Calculated properties

| crystal | space group | case | functional | remark | result |
|---|---|---|---|---|---|
| Al(OH)₂Br·2H₂O | C2/c, no. 15 | (110)-oriented surface, terminated by H over Br, from the bulk band edges | HSE06 | - | ionization potential 8.38 eV |
| BeF₄H₅LiN₂ | Pna2₁, no. 33 | chlorine incorporated on the fluorine sublattice, 4a site (0.2, 0.89, 0.8), in equilibrium with the host's decomposition products | r2SCAN with HSE06 band edges | - | energy of defect formation with the Fermi level at the gap centre 1.01 eV |
| S₈V₉ | P1, no. 1 | (001)-oriented surface, terminated by V₂S₂ over S, from the bulk band edges | HSE06 | - | conduction band minimum below the vacuum level 3.79 eV |
| Ba₂GaS₅Sb | Pnma, no. 62 | (100)-oriented surface, terminated by S over Sb, from the bulk band edges | HSE06 | - | conduction band minimum below the vacuum level 3.43 eV |
| cubic AgCl₆Cs₂Sb | - | (111)-oriented surface, terminated by half a layer of Ag over CsCl₃ | r2SCAN+rVV10 | - | change in distance of the outermost Ag atoms from the slab midplane on relaxation -1.11 Å |
| rock salt SeSr | Fm-3m, no. 225 | strontium vacancy, in the growth environment that most promotes this defect | r2SCAN+rVV10 with HSE06 band edges | - | energy of defect formation with the Fermi level at the gap centre 1.20 eV |
| NiW0.5Mo0.5O4 | P2/c | random alloy | r2SCAN+U | - | ΔHf -1.84 eV per atom |
| O₁₂Y₄Zr₃ | P-1, no. 2 | yttrium vacancy, Wyck. 2i, x/a = 0.3, y/b = 0.13, z/c = 0.61 | HSE06 | further charges may be stable | (+/3+) level relative to the valence band maximum 0.92 eV; (+/3+) level's depth below the conduction band minimum 4.90 eV; (0/+) level relative to the valence band maximum 1.46 eV; donor ionization energy (0/+) 4.36 eV; acceptor ionization energy (−/0) 1.58 eV; (−/0) level's depth below the conduction band minimum 4.24 eV |
| GaCrTe3 | P21/m | - | HSE06 | - | calculated bandgap in the monolayer limit 0.54 eV |
| β-Ga₂O₃ | C2/m, no. 12 | carbon-zirconium pair (C_O–Zr_Ga) | HSE06 | C_O–Zr_Ga(+5) has rearranged away from the named sites; C_O–Zr_Ga(+5) may not be converged; C_O(+5) may not be converged | pair binding energy (Fermi level at the host's own trapped hole's level, > 0 is attractive) -1.99 eV |
| TiW | Fd-3m | dilute Al solute | r2SCAN | it replaces Ti | ΔH_sol at saturation 0.52 eV; change in volume on solute incorporation -1.8 Å³ per solute atom |
| RuTa | P4/mmm, no. 123 | (001)-oriented surface, terminated by half a layer of Ru over Ta | r2SCAN | - | work function Φ 3.92 eV |
| Ba₅SnTe₆ | C2/m, no. 12 | antisite tin on the barium sublattice, Wyckoff site 4g, x = 0, y = 0.33, z = 0 | r2SCAN+rVV10 with HSE06 band edges | further charges may be stable | (0/+) level relative to the valence band maximum 0.40 eV; donor ionization energy (0/+) 1.90 eV |
| AgCl₃Rb₂ | Pnma, no. 62 | (101)-oriented surface, terminated by Ag over 2 Cl | r2SCAN+rVV10 | - | E_surf 0.31 J/m^2 |
| O₂RbSm | R-3m, no. 166 | self-trapped hole | r2SCAN | - | E_trap 0.49 eV; Et − Ev 1.36 eV; strain energy of the distorted lattice 0.87 eV |
| CuNiSr₂ | R3m, no. 160 | - | r2SCAN+rVV10 | - | layer height h from lowest to highest nucleus 3.84 Å; monolayer strain on release from the crystal 0.9 %; center-to-center distance between adjacent layers in the bulk 7.80 Å; d_min (interlayer, atom to atom) 4.54 Å |
| Ag₆BaF₁₂ | R-3m, no. 166 | (10-11)-oriented surface, terminated by half a layer of BaF₂ over F, from the bulk band edges | HSE06 | - | ionization potential 6.45 eV |
| AlBa₄Zn₃ | Pmm2, no. 25 | (011)-oriented surface, terminated by half a layer of Ba over 2 Ba and ZnAl | r2SCAN | - | work function Φ 2.47 eV |
| SrHf0.625Zr0.375O3 | I4/mcm | random alloy | r2SCAN | The cell didn't keep the structure that is given, since the atoms of one kind of site moved 0.35 Å together, so its values are those of a distorted form | mixing enthalpy -3.9 meV/atom; Ω (regular solution model) -0.083 eV per shared site; crystal density 6.79 g/cm^3; volume expansion relative to Vegard's rule 0.0 % |
| Ca₂(C₂O₄)Cl₂·2H₂O | C2/m, no. 12 | nitrogen incorporated on the oxygen sublattice, 8j site at (0.11, 0.32, 0.99) | r2SCAN with HSE06 band edges | - | 0–0 transition energy for hole capture starting from charge state -1 3.21 eV; Franck–Condon shift for hole capture at charge -1 1.05 eV; average phonon energy ⟨ħω⟩ for hole trapping at a defect of charge -1 90 meV; HR factor S, lower limit (h⁺ capture, charge state -1) 11.7; classical barrier ΔEb for non-radiative hole capture in the -1 charge state 1.10 eV; emission peak energy for radiative hole capture in charge state -1 2.16 eV |
| Heusler Co2MnSi | Fm-3m | neutral Mn vacancy, Mn-rich | r2SCAN | ends as Co on Mn's site beside a vacancy of Co | formation energy E_f 2.09 eV |
| O₆Pb₂TiZr | R3m, no. 160 | cerium incorporated on the lead sublattice, site at 0 0 0.5, multiplicity 3, Wyckoff letter a | r2SCAN with HSE06 band edges | further charges may be stable | number of unpaired electrons (q = +2) 0.00; number of unpaired electrons (q = +1) 1 |
| anti-K2NiF4-type Br₂K₄O | - | (001)-oriented surface, terminated by K over Br, from the bulk band edges | HSE06 | - | conduction band minimum below the vacuum level 1.08 eV |
| AlN | - | oxygen diffusing interstitially, neutral charge state | r2SCAN | - | 3D migration energy barrier Em 1.76 eV |
| Sc2SeS2 | Immm | - | r2SCAN | - | mean atomic volume 22.8 Å^3/atom |
| Ga7AlSb8 | F-43m | Mg on Al's site, in the growth that favours it most | r2SCAN+rVV10 with HSE06 band edges | - | energy of defect formation with the Fermi level at the gap centre 0.37 eV |
| Be₂N₃P | Cmc2₁, no. 36 | sulfur incorporated on the nitrogen sublattice, 8b site (0.16, 0.17, 0.38) | r2SCAN with HSE06 band edges | - | (0/+) level relative to the valence band maximum 5.08 eV; donor ionization energy (0/+) 1.25 eV; acceptor ionization energy (−/0) 5.14 eV; (−/0) level's depth below the conduction band minimum 1.19 eV; (3−/−) level relative to the valence band maximum 5.87 eV; (3−/−) level's depth below the conduction band minimum 0.46 eV |
| palmierite-type O₈Sr₃V₂ | - | (01-15)-oriented surface, terminated by O over 2 O | r2SCAN | - | filled surface-state level above Ev 0.26 eV; mean in-plane tensile surface stress 0.9 N/m |
| BiInO3 | C2/c | (11-1) surface, ending in O over BiO, from the bulk band edges | HSE06 | - | ionization potential 7.51 eV |
| ordered Cd₀.₅Zn₀.₅Se | P-4m2, no. 115 | (100)-oriented surface, terminated by ZnSe over CdSe, from the bulk band edges | r2SCAN+rVV10 | - | conduction band minimum below the vacuum level 4.66 eV |
| CrMgO₄ | Cmcm, no. 63 | (011)-oriented surface, terminated by 4 O over Cr | r2SCAN | - | calculated surface bandgap Eg 2.05 eV |
| Cs₃IO₅ | Cmcm, no. 63 | chlorine incorporated on the oxygen sublattice, Wyckoff site 8g, x = 0.19, y = 0.75, z = 0.25 | DD-RSH-CAM | - | (0/+) level relative to the valence band maximum 3.22 eV; donor ionization energy (0/+) 3.35 eV; acceptor ionization energy (−/0) 4.26 eV; (−/0) level's depth below the conduction band minimum 2.31 eV |